r²SCAN+rVV10 run on SrZn2As2 (P-3m1) finished: magnetic moment = 0.00 μB per atom